{"compound": "hydroxylated (101) face of α-cristobalite SiO2 with 4.9 OH nm⁻² present as single silanols", "system": "band of the O-H stretch of weakly hydrogen-bonded OH bonded to Si (2 modes per cell) at the reacting site before the step O-H* + HfBr4 → O-HfBr3* + HBr, 1.6 nm² supercell", "method": "PBEsol", "remark": "not checked against measurements", "integrated IR absorption intensity per cell, polarised along the surface normal [km/mol]": 29}
{"compound": "(NH2 + H)/Si(100)-(2×1) with one pair on every dimer and all pairs oriented alike along the row", "system": "band of the symmetric N-H stretch of weakly hydrogen-bonded NH2 bonded to Si (one mode per cell) at the reacting site after the step N-H* + MoO2Cl2 → N-MoO2Cl* + HCl, 1.2 nm² supercell", "method": "PBEsol", "remark": "not checked against measurements; the product may have lower forms", "integrated IR absorption intensity per cell, polarised along the surface normal [km/mol]": 13}
{"compound": "β-Si3N4(0001) surface terminated with 6.0 NH2 and 6.0 NH per nm²", "system": "band of the C-O stretch of CO bonded to Mo (the lower in wavenumber of 2 such; 4 modes per cell) at the reacting site after the step Mo(CO)6 → Mo(CO)5* + CO, 1.5 nm² supercell", "method": "PBEsol", "remark": "not checked against measurements; the product may have lower forms", "integrated IR absorption intensity per cell, polarised along the surface normal [km/mol]": 550}